[DFT (r2SCAN)] SrPuO4(11-20) slab (R-3m, #166), 5.8 Å film (remark: doubtful): workfunction = 4.44 eV
[DFT (r2SCAN)] Al2PAs, (110) film, about 8 Å thick, with N for the outermost As: electron affinity χ = 3.80 eV